Calculations on ZnNi2Co2La in Ama2, orthorhombic with PET-OMat-S (machine-learned potential) yield an E_f of -0.18 eV per atom. Calculations on a freestanding sheet of Sn3CuO4 in I4mm, tetragonal (1 monolayer) with DFT (LDA) (remark: doubtful) yield a work function φ of 4.75 eV.